Calculated properties

OH-terminated amorphous SiO2 (4.1 OH nm⁻²), Si atom (in C2H5OSi; bonded to O, and to 3 O of the surface) of the adsorbed product of the step O-H* + (O)2Si(OEt)2* → (O)3Si(OEt)* + EtOH (earlier: Si(OEt)4 binds at O-H and loses OEt as EtOH, then the grafted group loses OEt as EtOH to another O-H), surface concentration Γ = 0.69 nm⁻² / r2SCAN+rVV10 (remark: one small patch, and a learned potential made the glass; the surface is metastable, as it has a lower form; the product may have lower forms) / interatomic distance between bonded Si and O atoms: 1.60 Å / shortest Si–O_surf bond distance: 1.64 Å / longest adsorbate–surface Si–O bond: 1.67 Å / z coordinate relative to the highest non-hydrogen atom of the slab without adsorbate: -0.3 Å